DFT results

We ran r2SCAN+rVV10 on a free-standing (110) film of 8 cation layers cut from monoclinic (P21/c) Hf0.5Zr0.5O2 (Hf and Zr in alternate planes, with 1 HCl taken up on each face per 38 Å² cell) (remark: not checked against measurements; sensitive to the arrangement of H) and found that its ⟨d$_{bond}$⟩ in cation layer 1 from the higher-E$_{vac}$ face is 2.129 Å, its ⟨d$_{bond}$⟩ in cation layer 2 from the higher-E$_{vac}$ face is 2.135 Å, its ⟨d$_{bond}$⟩ in cation layer 3 from the higher-E$_{vac}$ face is 2.128 Å, its ⟨d$_{bond}$⟩ in cation layer 4 from the higher-E$_{vac}$ face is 2.133 Å, its ⟨d$_{bond}$⟩ in cation layer 5 from the higher-E$_{vac}$ face is 2.134 Å and its ⟨d$_{bond}$⟩ in cation layer 6 from the higher-E$_{vac}$ face is 2.128 Å.
When a free-standing (110) film of 6 cation layers cut from tetragonal (P42/nmc) ZrO2 (indexed on a 3.6 × 3.6 × 5.2 Å cell, with 1 HCl taken up on each face per 26 Å² cell) is calculated with r2SCAN+rVV10 (remark: not checked against measurements; it may have no barrier to the lower form; sensitive to the arrangement of H; only metastable), the ⟨d$_{bond}$⟩ in cation layer 1 from the higher-E$_{vac}$ face is 2.158 Å, the ⟨d$_{bond}$⟩ in cation layer 2 from the higher-E$_{vac}$ face is 2.145 Å, the ⟨d$_{bond}$⟩ in cation layer 3 from the higher-E$_{vac}$ face is 2.157 Å, the ⟨d$_{bond}$⟩ in cation layer 4 from the higher-E$_{vac}$ face is 2.158 Å, the ⟨d$_{bond}$⟩ in cation layer 5 from the higher-E$_{vac}$ face is 2.126 Å and the ⟨d$_{bond}$⟩ in cation layer 6 from the higher-E$_{vac}$ face is 2.153 Å.